Computed values

r2SCAN+rVV10 gives a shorted capacitor of polar (Pca21) Hf0.5Zr0.5O2 (001) between LaO-ended LaNiO3(001) electrodes (8 cation planes thick, ordered alloy, cubic perovskite LaNiO3 strained to fit the film, abrupt single-domain model, polarization counted from cubic fluorite) (remark: the same calculation in HSE06 missed its lab check; the electrode is strained by up to 6.2%; an electrode reconstructed) an electron SBH at the interface on the tail side of the polarization vector of 2.93 eV, a Φ$_{n}$ (P pointing toward the interface) of 2.61 eV, a depth of the valence-band maximum below the electrode Fermi level (P away from the interface) of 1.64 eV and a hole barrier height for polarization directed toward the interface of 1.97 eV.
LDA on r2SCAN+rVV10 geometries gives a shorted capacitor of polar (Pca21) Hf0.5Zr0.5O2 (001) between V(110) electrodes (8 cation planes thick, ordered alloy, bcc V strained to fit the film, abrupt single-domain model, polarization counted from cubic fluorite) (remark: the same calculation in HSE06 missed its lab check) an electron SBH at the interface on the tail side of the polarization vector of 0.84 eV, a Φ$_{n}$ (P pointing toward the interface) of 0.45 eV, a depth of the valence-band maximum below the electrode Fermi level (P away from the interface) of 3.14 eV and a hole barrier height for polarization directed toward the interface of 3.54 eV.
PBEsol with a finer k-mesh on r2SCAN+rVV10 geometries gives a shorted capacitor of wurtzite Al0.67Sc0.33N (0001) between Ti-ended TiN(111) electrodes (8 cation planes thick, ordered alloy with zigzag chains of the rarer cation, rock-salt TiN strained to fit the film, single domain, with 1/3 N added for each outermost cation at its top interface, polarized away from the top interface) (remark: the same calculation in HSE06 missed its lab check; the electrode is strained by up to 5.6%; an interface reacted; carriers spilled into the film in r2SCAN+rVV10, so barriers and fields reflect a pinned band edge, not the interface) an electron SBH at the interface on the tail side of the polarization vector of -0.43 eV, a Φ$_{n}$ (P pointing toward the interface) of 1.57 eV, a depth of the valence-band maximum below the electrode Fermi level (P away from the interface) of 3.40 eV and a hole barrier height for polarization directed toward the interface of 1.40 eV.
PBEsol with a finer k-mesh on r2SCAN+rVV10 geometries predicts that a shorted FeCAP made of (001)-oriented Pca21 HfO$_{2}$ and Rh(111) electrodes (monodomain ferroelectric 8 cation layers thick, fcc Rh strained to be commensurate with it, sharp interfaces, zero of polarization at cubic fluorite) (remark: the same calculation in HSE06 missed its lab check; the electrode is strained by up to 5.8%) has an electron SBH at the interface on the tail side of the polarization vector of 2.24 eV, a Φ$_{n}$ (P pointing toward the interface) of 2.62 eV, a depth of the valence-band maximum below the electrode Fermi level (P away from the interface) of 2.19 eV and a hole barrier height for polarization directed toward the interface of 1.81 eV.
RPBE on r2SCAN+rVV10 geometries predicts that a short-circuited Ru(0001)/wurtzite GaN(0001)/Ru(0001) capacitor (8 cation planes thick, hcp Ru strained to fit the film, abrupt single-domain model) (remark: the same calculation in HSE06 missed its lab check; in GaN, electron barriers came out too high and hole barriers too low) has an electron SBH at the interface on the tail side of the polarization vector of 0.78 eV, a Φ$_{n}$ (P pointing toward the interface) of 1.31 eV, a depth of the valence-band maximum below the electrode Fermi level (P away from the interface) of 1.22 eV and a hole barrier height for polarization directed toward the interface of 0.68 eV.
r2SCAN+rVV10 predicts that a shorted capacitor of tetragonal (P4mm) BaTiO3 (001) between RuO2-ended SrRuO3(001) electrodes (17 cation planes thick, ending in BaO, cubic perovskite SrRuO3 strained to fit the film, abrupt single-domain model, with Pb in place of all the outermost cations at its top interface, polarized away from the top interface) (remark: the same calculation in HSE06 missed its lab check; a band edge is near the Fermi level in r2SCAN+rVV10, so carriers may spill into the film) has an electron SBH at the interface on the tail side of the polarization vector of 0.93 eV, a Φ$_{n}$ (P pointing toward the interface) of 0.25 eV, a depth of the valence-band maximum below the electrode Fermi level (P away from the interface) of 1.28 eV and a hole barrier height for polarization directed toward the interface of 1.96 eV.
spin-polarized r2SCAN+rVV10 on geometries relaxed without spin predicts that a ferroelectric Pca2_1 Hf$_{0.5}$Zr$_{0.5}$O$_{2}$(001) film sandwiched between Ti-terminated TiC(111) electrodes under short-circuit conditions (8 cation monolayers, chemically ordered, rocksalt TiC epitaxially strained to the ferroelectric, atomically sharp interfaces, monodomain, P referenced to the Fm-3m fluorite phase) (remark: the same calculation in HSE06 missed its lab check; the film became distorted at an interface) has an electron SBH at the interface on the tail side of the polarization vector of 0.72 eV, a Φ$_{n}$ (P pointing toward the interface) of 0.48 eV, a depth of the valence-band maximum below the electrode Fermi level (P away from the interface) of 3.86 eV and a hole barrier height for polarization directed toward the interface of 4.10 eV.
HSE06 band edges on the r2SCAN+rVV10 line-up gives a shorted FeCAP made of (111)-oriented Pca21 Hf$_{0.5}$Zr$_{0.5}$O$_{2}$ and Ru(0001) electrodes (6 cation planes thick, ordered alloy, hcp Ru strained to fit the film, abrupt single-domain model, polarization counted from cubic fluorite, with 1/4 O removed for each outermost cation at its top interface, polarized toward the top interface) (remark: this method missed its lab check) an electron SBH at the interface on the tail side of the polarization vector of 2.22 eV, a Φ$_{n}$ (P pointing toward the interface) of 2.29 eV, a depth of the valence-band maximum below the electrode Fermi level (P away from the interface) of 3.52 eV and a hole barrier height for polarization directed toward the interface of 3.45 eV.
TASK on r2SCAN+rVV10 geometries gives a shorted capacitor of tetragonal (P4mm) BaTiO3 (001) between Rh-ended RhAl(001) electrodes (17 cation planes thick, ending in TiO2, CsCl-type RhAl strained to fit the film, abrupt single-domain model) (remark: the same calculation in HSE06 missed its lab check; the electrode is strained by up to 5.7%; carriers spilled into the film in r2SCAN+rVV10, so barriers and fields reflect a pinned band edge, not the interface) an electron SBH at the interface on the tail side of the polarization vector of 0.33 eV, a Φ$_{n}$ (P pointing toward the interface) of -0.27 eV, a depth of the valence-band maximum below the electrode Fermi level (P away from the interface) of 2.28 eV and a hole barrier height for polarization directed toward the interface of 2.88 eV.
PBEsol on r2SCAN+rVV10 geometries gives a short-circuited capacitor of tetragonal P42/nmc ZrO$_{2}$(100) with Si-terminated CoSi$_{2}$(001) electrodes (8 cation planes thick, clamped to the polar phase's lattice, pseudocubic indices, fourfold axis in the plane along the polar phase's long axis, fluorite-type CoSi2 strained to fit the film, abrupt single-domain model) (remark: the same calculation in HSE06 missed its lab check; the film's middle turned polar) an average electron Schottky barrier of the top and bottom interfaces of 1.27 eV and an average p-type Schottky barrier height of the two interfaces of 2.54 eV.
r2SCAN+rVV10 gives a capacitor at V = 0 (film: wurtzite AlN (0001), both electrodes: IrO$_{2}$ (101) with O termination) (thickness: 8 cation planes, electrodes: IrO$_{2}$ (rutile) strained to the film, domain state: single) (remark: the same calculation in HSE06 missed its lab check; an electrode reconstructed; an interface reacted) an electron SBH at the interface on the tail side of the polarization vector of 3.45 eV, a Φ$_{n}$ (P pointing toward the interface) of 3.04 eV, a depth of the valence-band maximum below the electrode Fermi level (P away from the interface) of 1.46 eV and a hole barrier height for polarization directed toward the interface of 1.87 eV.
LDA on r2SCAN+rVV10 geometries gives a shorted FeCAP made of (001)-oriented Pca21 Hf$_{0.5}$Zr$_{0.5}$O$_{2}$ and W(110) electrodes (8 cation planes thick, ordered alloy, bcc W strained to fit the film, abrupt single-domain model, polarization counted from cubic fluorite, with Nb in place of all the outermost cations and 1/2 O added for each outermost cation at its top interface, polarized toward the top interface) (remark: the same calculation in HSE06 missed its lab check) an electron SBH at the interface on the tail side of the polarization vector of 1.27 eV, a Φ$_{n}$ (P pointing toward the interface) of 1.25 eV, a depth of the valence-band maximum below the electrode Fermi level (P away from the interface) of 2.72 eV and a hole barrier height for polarization directed toward the interface of 2.74 eV.
LDA on r2SCAN+rVV10 geometries gives a shorted capacitor of wurtzite Al0.67Sc0.33N (0001) on Pt(111) and under Ti-ended TiN(111) (8 cation planes thick, ordered alloy with zigzag chains of the rarer cation, fcc Pt and rock-salt TiN strained to fit the film, abrupt single-domain model, polarized away from the top interface) (remark: the same calculation in HSE06 missed its lab check; the top electrode is strained by up to 5.6%) an electron SBH at the interface on the tail side of the polarization vector of 0.50 eV, a Φ$_{n}$ (P pointing toward the interface) of 1.87 eV, a depth of the valence-band maximum below the electrode Fermi level (P away from the interface) of 2.39 eV and a hole barrier height for polarization directed toward the interface of 1.01 eV.
r2SCAN+rVV10 gives a shorted FeCAP made of (001)-oriented Pca21 HfO$_{2}$ and Cu(111) electrodes (monodomain ferroelectric 8 cation layers thick, fcc Cu strained to be commensurate with it, sharp interfaces, zero of polarization at cubic fluorite) (remark: the same calculation in HSE06 missed its lab check; the electrode is strained by up to 5.3%) an electron SBH at the interface on the tail side of the polarization vector of 2.54 eV, a Φ$_{n}$ (P pointing toward the interface) of 2.79 eV, a depth of the valence-band maximum below the electrode Fermi level (P away from the interface) of 2.46 eV and a hole barrier height for polarization directed toward the interface of 2.21 eV.
LDA on r2SCAN+rVV10 geometries predicts that the RuAl(110)/wz-AlN(0001)/RuAl(110) stack in short circuit (film thickness 8 cation planes, CsCl-structured RuAl strained in-plane to match the film, atomically sharp interfaces, single-domain state) (remark: the same calculation in HSE06 missed its lab check; the electrode is strained by up to 6.2%; an electrode reconstructed) has an electron SBH at the interface on the tail side of the polarization vector of 2.30 eV, a Φ$_{n}$ (P pointing toward the interface) of 2.58 eV, a depth of the valence-band maximum below the electrode Fermi level (P away from the interface) of 2.03 eV and a hole barrier height for polarization directed toward the interface of 1.75 eV.
PBEsol with a finer k-mesh on r2SCAN+rVV10 geometries predicts that a TiN(110)/Pca2_1-Hf$_{0.5}$Zr$_{0.5}$O$_{2}$(001)/TiN(110) heterostructure under short-circuit boundary conditions (8 cation monolayers, chemically ordered, rocksalt TiN epitaxially strained to the ferroelectric, atomically sharp interfaces, monodomain, P referenced to the Fm-3m fluorite phase) (remark: the same calculation in HSE06 missed its lab check) has an electron SBH at the interface on the tail side of the polarization vector of 1.64 eV, a Φ$_{n}$ (P pointing toward the interface) of 0.63 eV, a depth of the valence-band maximum below the electrode Fermi level (P away from the interface) of 2.36 eV and a hole barrier height for polarization directed toward the interface of 3.38 eV.